First-principles data

Within rev-vdW-DF2, Ir(100): cyclo[CCCH2CH2CCCH2CH]* → cyclo[CCCH2CH2CCCHCH]* + H* is found to have a C-H distance in the transition state (breaking bond) of 1.55 Å, a magnitude of the transition state's imaginary frequency (rigid slab) of 970 cm-1, a net Bader charge on the adsorbate in the transition state of -0.63 e and a zero-point correction to the forward barrier of -0.22 eV.